First-principles data

wurtzite GaN [P63mc], In on Ga's site next to interstitial H, charge +1, Cs symmetry, local vibrational mode: the 6th highest of 6, mostly of atoms other than the defect's H, in a phonon gap
functional: r2SCAN
remark: its lab check passed, but had no case like this
mode frequency (harmonic): 439 cm^-1
harmonic frequency with the defect's H replaced by D: 427 cm^-1
ν̃_harm (¹⁴N → ¹⁵N at an N 1.03 Å from the defect H): 427 cm^-1

amorphous Ga-Zn oxide (Ga:Zn = 1:2), O atom (bonded to 2 Ga and 1 Zn at 1.86 to 2.00 Å), defect-free, quenched sample 1
functional: HSE06 on r2SCAN geometries
remark: such values missed their lab check; a learned potential made the glass
¹⁷O quadrupole coupling C_Q (eQV_zz/h): 5.19 MHz

gas-phase abstraction reaction of H atoms with TaCl5 to give TaCl4 and HCl
functional: ωB97X-D3(BJ)
Ta–Cl interatomic distance for the bond that reacts in the first reactant: 2.27 Å
Mayer bond order (MBO) of the reactive Ta–Cl bond in the first reactant: 1.22
q(Ta) (Hirshfeld, reactant 1): 0.61 e

surface reaction CH2(a) → CH(a) + H(a) on Ir(111) at a pre-existing CH coverage of 7.8 nm⁻², supercell area of 1.03 nm²
functional: RPBE//rev-vdW-DF2
remark: the clean surface's value is doubtful
transition-state energy relative to that on the clean surface, both referenced to the gas phase: 0.59 eV

H/ZnO(10-10) (wurtzite, 11.9 H nm⁻² on the clean surface), 1.34 nm² supercell
functional: r2SCAN+rVV10
number of broken back bonds per cell: 0.0

3C-SiC, hydrogen interstitial, 3C polytype, charge 0, spin 1/2, about Cs symmetry, nucleus: Si with 1 H at 1.66 Å and 3 C at 1.82 Å, with the most spin
functional: DD-PBE0 on HSE06 geometries
remark: this charge is never the stable one; the cell is far too small for this state; the isotropic part lacks core polarization
²⁹Si a_iso: -39.2 MHz
axial spin-dipolar term b of the ²⁹Si A-tensor (A∥ = a_iso + 2b): -18.4 MHz

amorphous indium gallium zinc oxide with an atomic ratio of In:Ga:Zn = 3:1:1, O atom (bonded to 2 In and 1 Zn; 3.21 Å from the defect) at an O vacancy (charge +2; the missing O was bonded to 2 In and 2 Zn; nearest metals Zn at 2.2 Å, In at 2.4 Å, In at 2.5 Å, Zn at 2.7 Å and Ga at 3.4 Å)
functional: r2SCAN
remark: such values missed their lab check; a learned potential made the glass
¹⁷O quadrupole coupling C_Q (eQV_zz/h): 4.24 MHz
EFG asymmetry parameter η: 0.62

SiH2Cl adsorbed on the Co/Si-terminated CoSi2(110) surface
functional: rev-vdW-DF2
nearest-neighbour Si_ads–Co_surf distance: 2.29 Å
shortest bond from adsorbate Si to surface Si: 2.34 Å
nearest-neighbour H_ads–Co_surf distance: 1.59 Å
length of the longest Si-H bond within the adsorbed species: 1.69 Å
length of the Si–Cl bond in the adsorbed state: 2.08 Å

rhombohedral BaTiO3 [R3m], boron atom occupying a barium lattice site, best-case growth conditions for incorporation, μ_B = -0.65 eV and μ_Ba = -2.82 eV with the elemental standard states as zero
functional: r2SCAN with HSE06 band edges
remark: not checked against measurements
defect formation energy at the valence band maximum (q = +1): -0.97 eV
formation energy with the Fermi level at midgap: 1.01 eV

cubic BAs [F-43m], carbon atom occupying a boron lattice site, RTA solution at 300 K, charge-neutral centers with 1 unpaired electron, N_def = 1×10^20 cm^-3
functional: PBEsol (partly with r2SCAN force constants) + T-matrix and Boltzmann transport
remark: the same calculation in r2SCAN missed its lab check; leaves out scattering by the defect's spin or reorientation; rough, as its electronic state depends on the k-points; sensitive to a small gap between the defect's levels
frequency up to which the spectral thermal conductivity integrates to 50% of κ_lat: 4.0 THz
phonon mean-free-path threshold below which 50% of heat conduction occurs: 230 nm

Ni4Au2Si7 [C2/m], r2SCAN structure, axes b < c < a
functional: r2SCAN + Boltzmann transport with a constant mean free path
remark: this method missed its lab check; so anisotropic that a polycrystal's value can lie far from the mean
orientation-averaged normal Hall coefficient at 295 K (low field, negative for n-type conduction): 7.87 ×10⁻¹⁰ m³/C

the gas-phase reaction Pt(MeCp)Me3 + H2O → Pt(MeCp)Me2(OH) + CH4
functional: CCSD(T)//PBE0-D3(BJ)
remark: not checked against measurements; the barrier from the reactants' complex may be much higher
enthalpy of activation at 298 K (one step, relative to separated reactants): 183.7 kJ mol⁻¹

melt-quenched amorphous InGaZnO4 (quench rate 270 K/ps), O atom (bonded to 2 In and 1 Ga at 1.84 to 2.22 Å), defect-free, melt-quenched sample 6
functional: r2SCAN with semicore states
remark: such values missed their lab check; a learned potential made the glass
¹⁷O quadrupole coupling C_Q (eQV_zz/h): 6.01 MHz

Pd(100) with one top-layer Pd atom replaced by W
functional: RPBE on rescaled rev-vdW-DF2 geometries
remark: the same calculation in rev-vdW-DF2 missed its lab check on pure metals
formation energy of substitutional W on the Pd site (referenced to the elemental solids): -0.27 eV
energy of segregation from the corresponding site 3.9 Å deep to this site (negative if favorable): 1.06 eV

one In atom on free-standing monolayer 1T-SnS2 with one S vacancy in the upper face, at the transition state for passing through
functional: r2SCAN+rVV10
Δz from the sheet mid-plane (positive upward): 0.07 Å
net Bader charge of In: 0.68 e
Hirshfeld moment on In: 0.01 Bohr magnetons
net spin moment: 1 Bohr magnetons
distance of closest approach between In and S atoms: 2.47 Å
distance of closest approach between In and Sn atoms: 2.67 Å

bare C54-TiSi2(001), C atom (bonded to 3 H and Al, and to Ti of the surface; one of 3 alike) of intact adsorbed AlMe3, coverage 0.64 per nm²
functional: r2SCAN on r2SCAN+rVV10 geometries
remark: the thin slab distorts; the surface is metastable, as it has a lower form; a bond of the surface opens
initial-state Bader charge of C (no core hole): -0.80 e
C Bader charge (core-hole state, incl. hole charge): -1.41 e
Bader electron gain ΔN of the adsorbate in response to core ionization (overestimates the transferred charge): 0.44
highest minus lowest initial-state C 1s core-level shift (CLS) among like atoms: 0.19 eV